Q: What does PBE0@PBE give for the Zn3SSeTe (11-20) surface (No. 156) (6.1 Å thick film)?
A: The conduction band minimum below the vacuum level is 3.11 eV.

Q: What does PBE+D2 give for the (111) surface plane of diamond (C) (8.2 Å slab, dangling bonds saturated with H)?
A: The conduction band minimum below the vacuum level is 0.85 eV.

Q: What does HSE06@PBE give for an isolated sheet of PdSeO3 (No. 11) (1L)?
A: The conduction band minimum below the vacuum level is 3.75 eV.

Q: What does GGA-PBE give for the ordered Mg0.5Cd0.5Se (11-20) surface (No. 160) (4.3 Å thick film)?
A: The conduction band minimum below the vacuum level is 3.66 eV.

Q: What does r²SCAN give for an isolated sheet of BAs (No. 42) (2 monolayers) (remark: doubtful: the cell's symmetry or starting geometry may have kept it from a lower structure)?
A: The conduction band minimum below the vacuum level is 4.30 eV.

Task: estimate the PBE+D3(BJ) result for an isolated sheet of SiSSe (No. 156) (3 monolayers) (remark: doubtful).
Answer: conduction band minimum below the vacuum level 5.73 eV

Task: estimate the GGA-PBEsol result for the TiSnS4 (110) surface (No. 74) (7.5 Å thick film).
Answer: conduction band minimum below the vacuum level 5.50 eV

Task: estimate the HSE06+D3(BJ)-ATM result for the (11-20) surface of Zn2SSe (P3m1) (4.0 Å film).
Answer: conduction band minimum below the vacuum level 2.90 eV

Q: What does GGA-PBE give for the Si (001) surface (9.5 Å slab, dangling bonds saturated with H)?
A: The conduction band minimum below the vacuum level is 3.79 eV.

Q: What does TPSS give for the β-Li5AlO4 (010) surface (9.6 Å thick film)?
A: The conduction band minimum below the vacuum level is 1.40 eV.

Task: estimate the GGA-PBE result for the ZnSn2O5 (001) surface (No. 63) (10.3 Å thick film).
Answer: conduction band minimum below the vacuum level 5.82 eV

Task: estimate the GGA-PBEsol result for a sheet of GeS.
Answer: conduction band minimum below the vacuum level 3.33 eV

Q: What does r2SCAN+rVV10 give for an isolated sheet of SnBiSbTe4 (No. 12) (1L) (remark: doubtful)?
A: The conduction band minimum below the vacuum level is 4.18 eV.

Task: estimate the PBE+D3(BJ) result for the rhombohedral In2O3 (0001) surface (4.9 Å thick film).
Answer: conduction band minimum below the vacuum level 4.34 eV
Experiment gives In2O3 (Ia-3) an electron affinity of 4.3 eV.

Q: What does LDA give for the (010) surface of Nb2AsP (Imm2) (3.4 Å film)?
A: The conduction band minimum below the vacuum level is 5.06 eV.

Task: estimate the HSE result for the Cd2AsCl (11-20) surface (No. 156) (6.7 Å thick film).
Answer: conduction band minimum below the vacuum level 3.93 eV

Q: What does r2SCAN+rVV10 give for the rutile-type SiO2 (100) surface (4.2 Å thick film)?
A: The conduction band minimum below the vacuum level is 3.91 eV.
In the lab, SiO2 (phase not stated) shows an electron affinity of 0.9 eV.

Q: What does LDA give for a sheet of HfPtS2Se2 (Pm) (1 layer) (remark: doubtful)?
A: The conduction band minimum below the vacuum level is 5.42 eV.

Q: What does SCAN give for the CuPt-type In0.5Ga0.5As (11-20) surface (4.2 Å thick film)?
A: The conduction band minimum below the vacuum level is 3.57 eV.

Task: estimate the GGA-PBE result for the GaSb (110) surface (13.2 Å thick film).
Answer: conduction band minimum below the vacuum level 4.09 eV
Experimentally, the (110) surface of GaSb (F-43m) has an electron affinity of 4.06 eV (single crystal, (110) face, photoelectric threshold minus gap).

Task: estimate the PBE+D3(BJ) result for an isolated sheet of ordered InSe0.5S0.5 (No. 156) (2 monolayers) (remark: doubtful).
Answer: conduction band minimum below the vacuum level 4.85 eV

Task: estimate the HSE06@PBE result for the monoclinic ZrO2 (001) surface (5.3 Å thick film).
Answer: conduction band minimum below the vacuum level 2.45 eV
As measured, ZrO2 (phase not stated) has an electron affinity of 2.5 eV.

Task: estimate the GGA-PBEsol result for the ZnO (110) surface (No. 216) (9.7 Å thick film).
Answer: conduction band minimum below the vacuum level 4.90 eV
Measurements on ZnO (P63mc) find an electron affinity of 4.17 eV (conduction band minimum relative to vacuum).

Q: What does r2SCAN+D4 give for a (100)-oriented film of In2NP (~8 Å thick, indexed on the ordered crystal's axes, outermost P replaced by As)?
A: The conduction band minimum below the vacuum level is 4.24 eV.